S at the Σ9 (221)[1-10] symmetric tilt grain boundary in bcc Mo, one solute atom per 0.89 nm² by r²SCAN (remark: not checked against measurements) => E(solute at its most stable site on either fracture surface) − E(solute on a substitutional site in bulk Mo) -4.53 eV